Calculated properties

| crystal | symmetry | method | static permittivity |
|---|---|---|---|
| orthorhombic KLaPdO<sub>3</sub> | Immm | r²SCAN | 13.2 |
| orthorhombic La<sub>3</sub>InO<sub>6</sub> | Cmc2<sub>1</sub> | r²SCAN | 17.7 |